First-principles data

* trigonal MnVAsSb [P3m1]: SevenNet-l3i5 (machine-learned potential) volume 19 Å³ per atom
* tetragonal LaYP₂ [P4/mmm]: LDA (remark: without LO-TO splitting) top optical phonon 293 cm⁻¹
* cubic PbTiO₃ [Pm3̄m], started as Pmmm: LDA calculated band gap 1.5 eV
* orthorhombic YAgSTe [Pmm2]: r2SCAN longest distance from Ag to its first shell of neighbours 2.898 Å